crystal & system & method & remark & result \\
\hline
isolated slab with 5 metal-atom layers built from bulk ferroelectric Pca21 ZrO$_{2}$ in the (111) orientation & polar axis [001], adsorbed species: NH$_{2}$⁻ (positive face) and H⁺ (negative face), 1 each per 46 Å² & one-shot HSE06 on r2SCAN+rVV10 orbitals and geometries & this method missed its lab check; sensitive to the arrangement of H; the k-mesh can miss a band edge & IP (bulk VBM, P⁺ surface) 7.27 eV; ionisation potential from the bulk valence band maximum at the negatively polarised face 7.21 eV \\
substrate-free HfO$_{2}$ film 6 cation layers thick, cut parallel to the (100) plane of the monoclinic P21/c crystal & NH groups replacing surface oxygen one for one, 1 per 27 Å² on each face & HSE06 on r2SCAN+rVV10 geometries & not checked against measurements; sensitive to the arrangement of H; the k-mesh can miss a band edge & mean IE of the two faces 6.82 eV; electron affinity referenced to the mean vacuum level of the two surfaces 1.65 eV; calculated electronic band gap (counting any surface states) 5.17 eV \\
a free-standing (112) film of 8 cation layers cut from tetragonal (P42/nmc) Hf0.5Zr0.5O2 & indexed on a 3.6 × 3.6 × 5.2 Å cell, Hf and Zr in alternate planes, with 3 HF taken up on each face per 37 Å² cell & one-shot HSE06 on r2SCAN+rVV10 orbitals and geometries & not checked against measurements; it may have no barrier to the lower form; sensitive to the arrangement of H; only metastable; the k-mesh can miss a band edge & mean IE of the two faces 8.52 eV; electron affinity referenced to the mean vacuum level of the two surfaces 2.39 eV; calculated electronic band gap (counting any surface states) 6.12 eV \\
isolated TiO$_{2}$(100) slab of 8 cation layers cleaved from bulk anatase (I41/amd) & 2 by 1 cell, each surface having taken up 2 H$_{2}$O for every 72 Å² & r2SCAN+rVV10 & not checked against measurements; sensitive to the arrangement of H; the k-mesh can miss a band edge & mean IE of the two faces 7.11 eV; electron affinity referenced to the mean vacuum level of the two surfaces 4.29 eV; calculated electronic band gap (counting any surface states) 2.82 eV \\